Calculated properties

Q: What does PET-OMAD-S (machine-learned potential) give for SrB₆ (No. 221) (remark: without LO-TO splitting)?
A: The highest optical phonon frequency at Γ is 1184 cm-1.

Q: What does LDA give for Li₂RhAl (No. 216) (on the lattice of Li2AgAl) (remark: without LO-TO splitting)?
A: The highest optical phonon frequency at Γ is 393 cm-1.